Simulation summary

According to HSE06+D3(BJ), the neutral O interstitial in WMo₂VS₈ (space group P6̄m2) (36-atom cell, from the pure elements) (remark: doubtful: it includes the strain energy of another functional's geometry) has a defect formation energy of 1.06 eV.
According to BEEF-vdW, a neutral Si vacancy (next to 4 Ge) in Sn₂Si₄CGe₅ (space group R3) (24-atom cell, from the pure elements) (remark: doubtful: it includes the strain energy of another functional's geometry) has a defect formation energy of 0.41 eV.
At the OFR2 level, the neutral O interstitial in Ag₂RhCl₆ (space group R3̄) (36-atom cell, from the pure elements) (remark: doubtful: it includes the strain energy of another functional's geometry) shows a defect formation energy of 2.03 eV.
At the DFT-r2SCAN level, a neutral Mo vacancy in TaVMoC₂ (space group R3m) (35-atom cell, from the pure elements) shows a defect formation energy of 2.93 eV.
At the r2SCAN+SOC level, a neutral Au vacancy (site 3 of 4) in PdAu₉Ag₂ (space group P4/mmm) (24-atom cell, from the pure elements) (remark: doubtful: it includes the strain energy of another functional's geometry) shows a defect formation energy of 0.67 eV.
According to SevenNet-0 (machine-learned potential), neutral antisite Zn on the Al sublattice (next to 4 Ag, 3 Al and 5 Zn) in Ag₃Zn₄Al₄ (space group P1̄) (33-atom cell, from the pure elements) has a defect formation energy of -0.04 eV.
At the DFT-PBEsol level, neutral antisite Cu on the Pt sublattice in Pt₂NiAgCu₈ (space group P2/m) (24-atom cell, from the pure elements) shows a defect formation energy of 0.35 eV.
At the PET-OMat-S (machine-learned potential) level, a neutral Ru vacancy (14-fold site) in Ru₆GeSi₅ (space group Pmmm) (24-atom cell, from the pure elements) shows a defect formation energy of 2.09 eV.
According to AM05, a neutral Cd vacancy in Cd₃Zn₄Se₇ (space group R3) (42-atom cell, from the pure elements) (remark: doubtful: it includes the strain energy of another functional's geometry) has a defect formation energy of 3.10 eV.
At the r2SCAN+D4 level, a neutral Al vacancy (site 4 of 4) in In₂Al₄P₅Sb (space group P3m1) (36-atom cell, from the pure elements) (remark: doubtful: it includes the strain energy of another functional's geometry) shows a defect formation energy of 4.71 eV.
According to PET-MAD-S 1.6 (machine-learned potential), neutral antisite Ga on the Au sublattice in AuGa₂Se₄ (space group P4̄2m) (28-atom cell, from the pure elements) has a defect formation energy of -2.17 eV.
At the DFT-r2SCAN level, a neutral Nb vacancy (site 2 of 3) in Nb₁₀Si₇ (space group P3̄1m) (34-atom cell, Nb-rich) shows a defect formation energy of 2.42 eV.
At the DFT (LDA) level, a neutral Zr-on-Ti antisite (site 2 of 2) in HfZrTiN3 (space group P2/m) (24-atom cell, from the pure elements) (remark: doubtful: it includes the strain energy of another functional's geometry) shows a defect formation energy of -0.30 eV.
According to DFT-r2SCAN, a neutral Se vacancy (site 3 of 3) in SrAg₂SiSSe₃ (space group P1) (32-atom cell, from the pure elements) has a defect formation energy of 2.13 eV.
According to DFT-PBEsol, a neutral Zr-on-In antisite in ZrIn2Al (space group I4/mmm) (36-atom cell, from the pure elements) has a defect formation energy of 0.70 eV.
According to DFT-r2SCAN, neutral antisite Ge on the Li sublattice (site 2 of 2) in Li₂PbGeCl₆ (space group R3) (40-atom cell, from the pure elements) has a defect formation energy of 5.25 eV.